DFT results

Within HSEsol, SrSn2Se3 [P-3m1] is found to have a calculated band gap of 0.69 eV.